[RPBE + Boltzmann transport] Re2C (P6_3/mmc, hexagonal) (remark: the same calculation in r2SCAN missed its lab check): phonon-limited electrical resistivity along a at 673 K = 30.7 μΩ·cm, electrical resistivity due to phonon scattering at 673 K, current along c = 12.7 μΩ·cm, direction-averaged phonon-limited resistivity at 673 K = 20.8 μΩ·cm
[r2SCAN + Boltzmann transport] V2GaC (P63/mmc) (remark: this method missed its lab check): phonon-limited electrical resistivity along a at 673 K = 45.0 μΩ·cm, electrical resistivity due to phonon scattering at 673 K, current along c = 109 μΩ·cm, direction-averaged phonon-limited resistivity at 673 K = 55.9 μΩ·cm
[RPBE + Boltzmann transport] Ti2PbC (P63/mmc) (remark: the same calculation in r2SCAN missed its lab check): phonon-limited electrical resistivity along a at 673 K = 38.9 μΩ·cm, electrical resistivity due to phonon scattering at 673 K, current along c = 158 μΩ·cm, direction-averaged phonon-limited resistivity at 673 K = 52.0 μΩ·cm
[r2SCAN + SOC + Boltzmann transport] Au2InGa2 (P6_3/mmc, hexagonal) (remark: the same calculation in r2SCAN missed its lab check): phonon-limited electrical resistivity along a at 673 K = 23.4 μΩ·cm, electrical resistivity due to phonon scattering at 673 K, current along c = 59.2 μΩ·cm, direction-averaged phonon-limited resistivity at 673 K = 29.3 μΩ·cm
[RPBE + Boltzmann transport] CrB-type tantalum monoboride (remark: the same calculation in r2SCAN missed its lab check): phonon-limited electrical resistivity along a at 673 K = 32.7 μΩ·cm, b-axis phonon-limited resistivity at 673 K = 22.9 μΩ·cm, electrical resistivity due to phonon scattering at 673 K, current along c = 21.8 μΩ·cm, direction-averaged phonon-limited resistivity at 673 K = 25.0 μΩ·cm